Compound	Space group	System	Functional	Remark	Result
hexagonal InFeO3	P63/mmc	at 12 GPa	r2SCAN+SOC	not the ground state	D(E) averaged from about 0.2 eV below to about 0.2 eV above EF 0.218 states/eV per atom; maximum site-projected spin moment 4.101 μ_B; maximum absolute local orbital moment 0.031 μ_B
WLaO4	Cmmm	-	GGA-PBEsol	doubtful: a missing or small moment may come from starting with too little spin, or none	D(E) averaged from about 0.2 eV below to about 0.2 eV above EF 0.384 states/eV per atom
Pt5Rh	Cmmm	+1.5% equibiaxial strain in (010)	rMGGAC	-	D(E) averaged from about 0.2 eV below to about 0.2 eV above EF 1.774 states/eV per atom
GaCuHf2	Amm2	-	r2SCAN+SOC	-	D(E) averaged from about 0.2 eV below to about 0.2 eV above EF 0.782 states/eV per atom; mean Fermi velocity ⟨vF⟩ 3.723 10⁵ m/s
In3AuBa	I4mm	-1% equibiaxial strain in (110)	GGA-PBEsol	-	D(E) averaged from about 0.2 eV below to about 0.2 eV above EF 0.399 states/eV per atom; elastic strain energy 1.426 meV/atom; half-trace of the in-plane stress tensor (compression negative) -0.896 GPa
Cu3Se2	R32	-	LAK	-	D(E) averaged from about 0.2 eV below to about 0.2 eV above EF 0.858 states/eV per atom
WInO4	Cmmm	+3% biaxial strain in the (001) plane, other dimensions held	TPSS	-	D(E) averaged from about 0.2 eV below to about 0.2 eV above EF 0.205 states/eV per atom; elastic strain energy 25.52 meV/atom; half-trace of the in-plane stress tensor (compression negative) 10.65 GPa
RhV	Pmma	-	LDA	-	D(E) averaged from about 0.2 eV below to about 0.2 eV above EF 1.344 states/eV per atom; mean Fermi velocity ⟨vF⟩ 2.892 10⁵ m/s
NbMo5	Cmmm	on the lattice of VMo5	HSE	doubtful: the k-mesh, or the interpolation on it, may be too coarse	D(E) averaged from about 0.2 eV below to about 0.2 eV above EF 0.432 states/eV per atom
TlCuTe2	I-42d	-	SCAN+rVV10	-	D(E) averaged from about 0.2 eV below to about 0.2 eV above EF 0.111 states/eV per atom
Al2InP3	Immm	in the unit cell of GaAl2P3	GGA-PBEsol	-	D(E) averaged from about 0.2 eV below to about 0.2 eV above EF 0.399 states/eV per atom
PtAg	P-6m2	-	WC	-	D(E) averaged from about 0.2 eV below to about 0.2 eV above EF 0.417 states/eV per atom; mean Fermi velocity ⟨vF⟩ 8.425 10⁵ m/s
Ti2SnSe6	R-3	-	LDA	-	D(E) averaged from about 0.2 eV below to about 0.2 eV above EF 0.393 states/eV per atom
Ni5Au	P4/mmm	-	r²SCAN	-	D(E) averaged from about 0.2 eV below to about 0.2 eV above EF 1.196 states/eV per atom; spin polarization around the Fermi energy -73.64 %; maximum site-projected spin moment 0.785 μ_B
Ir4YMg	F-43m	-	GGA-PBEsol	-	D(E) averaged from about 0.2 eV below to about 0.2 eV above EF 0.918 states/eV per atom; G_VRH 70.66 GPa; Hill-averaged Young's modulus 191.1 GPa; elastic constant C11 270.5 GPa; elastic constant C12 188.2 GPa; elastic constant C44 101.5 GPa
Ti6AuTe2	P-62m	-	SG4	doubtful: the average over energy may be far from the value at the Fermi level itself, and can even change the other way	D(E) averaged from about 0.2 eV below to about 0.2 eV above EF 0.840 states/eV per atom
In2S	Cmcm	-4.5% equibiaxial strain in (001)	GGA-PBEsol	-	D(E) averaged from about 0.2 eV below to about 0.2 eV above EF 0.246 states/eV per atom; elastic strain energy 47.96 meV/atom; half-trace of the in-plane stress tensor (compression negative) -8.120 GPa
Al3PdHf2	R-3m	-	SCAN	-	D(E) averaged from about 0.2 eV below to about 0.2 eV above EF 0.769 states/eV per atom
Cu2AuMg	I-4m2	-	HSE	-	D(E) averaged from about 0.2 eV below to about 0.2 eV above EF 0.240 states/eV per atom; mean Fermi velocity ⟨vF⟩ 13.48 10⁵ m/s
Ga3B2P3Sb2	R3m	-0.5% biaxial strain in the (0001) plane	GGA-PBEsol	-	D(E) averaged from about 0.2 eV below to about 0.2 eV above EF 0.124 states/eV per atom; elastic strain energy 0.462 meV/atom; half-trace of the in-plane stress tensor (compression negative) -0.828 GPa
LaCo3Pd2	Cmmm	-3% uniaxial strain along [010]	LDA	-	D(E) averaged from about 0.2 eV below to about 0.2 eV above EF 1.204 states/eV per atom; spin polarization around the Fermi energy -69.25 %; maximum site-projected spin moment 1.512 μ_B
Nb3FeRh2	P4/mmm	-	r²SCAN	-	D(E) averaged from about 0.2 eV below to about 0.2 eV above EF 0.786 states/eV per atom; spin polarization around the Fermi energy 15.27 %; maximum site-projected spin moment 2.026 μ_B
Zn3AuAl2	R-3m	in the unit cell of Mg2AuZn3	HSE	-	D(E) averaged from about 0.2 eV below to about 0.2 eV above EF 0.294 states/eV per atom
Nb2PtNi	P4/mmm	-	r2SCAN-L	-	D(E) averaged from about 0.2 eV below to about 0.2 eV above EF 0.787 states/eV per atom